At the HISS level, interstitial C near the interface of SiO2 on 4H-SiC(1-100) (1.0 Å into the amorphous SiO2 from interface 2, bonded to 1 C + 3 Si at charge +2, bonded to 1 C + 2 Si at charge -2) (remark: one site in one model; one charge is only metastable; includes a wider rearrangement of the stack; the defect moves or rebonds away from this site; not converged with the cell's size; the same calculation in HSE06 missed its lab check) shows a 0/-1 trap level above the valence band edge of 4H-SiC of 4.40 eV. According to r²SCAN, C_i near the Al2O3/4H-SiC(0001) interface (3.1 Å into the amorphous Al2O3 from interface 1, the Si face, (0001), of 4H-SiC against Al2O3, bonded to 1 Al + 2 O at charge +2, bonded to 4 Al at charge -4) (remark: one site in one model; its depth differs with its charge; the same calculation in HSE06 missed its lab check) has a +2/0 trap level above the valence band edge of 4H-SiC of 0.55 eV.